[rev-vdW-DF2] interstitial N in the Ir(100) subsurface, N: 1.7 at./nm², strongest-binding site ≤ 2.15 Å deep (remark: the real surface reconstructs, unlike this one): largest shift in a host atom's position = 0.60 Å, E_strain(host) = 2.20 eV
[scalar-relativistic r2SCAN] an isolated pair of neutral Be and Fe atoms, lowest electronic state found: HOMO eigenvalue at an interatomic distance of 0.35 Å = -4.10 eV, HOMO eigenvalue at an interatomic distance of 0.4 Å = -3.36 eV, HOMO eigenvalue at an interatomic distance of 0.45 Å = -2.82 eV, HOMO eigenvalue at an interatomic distance of 0.5 Å = -2.47 eV, HOMO eigenvalue at an interatomic distance of 0.6 Å = -2.13 eV, HOMO eigenvalue at an interatomic distance of 0.7 Å = -2.05 eV
[r2SCAN-D4//ωB97X-D3(BJ)] vapor-phase elimination of atomic F from IrOF to give IrO (remark: not checked against measurements; a ground state's spin is unsure): bond dissociation energy at 0 K = 5.43 eV
[r2SCAN with semicore states] amorphous In-Ga-Zn oxide (In:Ga:Zn = 4:2:3), In atom (bonded to 5 O at 2.08 to 2.21 Å), defect-free, quenched sample 5 (remark: such values missed their lab check, which had only other elements; a learned potential made the glass): ¹¹⁵In quadrupole coupling C_Q (eQV_zz/h) = -219 MHz
[r2SCAN] C2/m β-Ga2O3 with 1.67% H substitution on the O sublattice (9.5×10²⁰ dopants/cm³), periodic neutral impurity centers of C_s symmetry, first shell of 3 Ga with 1 in tetrahedral coordination, pristine r2SCAN lattice vectors, non-SOC calculation (remark: not checked against measurements; another form is close in energy, and other methods may prefer it): M_rms·V_cell for dopant scattering of electrons (q = 0.67 Å⁻¹, states 1.19 eV from E_c) = 100 eV Å³
[optB88-vdW//r2SCAN+rVV10] amorphous Si3N4 with 4.3 NH2 and 4.3 NH per 100 Å² of surface, reaction [C5H7O2]* + HfCl4 → Cl* + [C5H7O2]HfCl3 at a full inhibitor layer of acetylacetone (enol) (bound by Hacac + NH2* → C5H7O2* + NH3; 3.4 per nm²), less one molecule per cell,, lateral cell area: 1.16 nm² (remark: not checked against measurements; its edge-sharing tetrahedra may be unusually reactive; one patch of a glass that a learned potential made; the slab has a lower form): reaction energy from the separated reactants to the adsorbed products = -0.51 eV
[PBEsol] Li/Ta co-substituted wurtzite GaN with cation-site fractions of 8.33% Li and 8.33% Ta, zero external stress, random alloy modelled by one Ga40Li4Ta4N48 SQS, no domain walls (remark: not checked against measurements): piezoelectric coefficient e33 = 0.84 C/m2, piezoelectric coefficient e31 = -0.46 C/m2, piezoelectric coefficient e15 = -0.22 C/m2, effective piezoelectric stress coefficient e31,f of a clamped film = -0.73 C/m2
[B2GP-PLYP-D3(BJ)//ωB97X-D3(BJ)] gas-phase dissociative electron attachment e⁻ + AlCl(NEt2) → AlCl + NEt2⁻ (remark: not checked against measurements): E_th (thermochemical, 0 K) = 1.25 eV